At the RPBE ΔSCF on r²SCAN+rVV10 geometries level, a surface N atom (bonded to 5 Ti, and to Hf of the adsorbate; 0.2 Å above the adsorbate-free surface's top heavy atom) beside the adsorbed product of the step Hf(NEtMe)4 → Hf(NEtMe)3* + NEtMe* on bare, unpassivated (100) TiN (adsorbate coverage of 0.86 per nm²) (remark: its lab check passed, but had no case like this; the product may have lower forms; the hole is probably overscreened in this small cell) shows a binding energy of the N 1s photoemission line (zero at the Fermi level, calibrated using one measured line) of 397.46 eV and a N 1s chemical shift referenced to the substrate's own N 1s line of 0.25 eV.